When Cl9CsW3 [P-3] (+1.6% biaxial strain parallel to (0001)) is calculated with GGA-PBEsol, the calculated energy gap is 0.0 eV.
When CdHgS3Zn [P3m1] (-3.6% biaxial strain parallel to (0001)) is calculated with GGA-PBEsol, the calculated energy gap is 0.3 eV.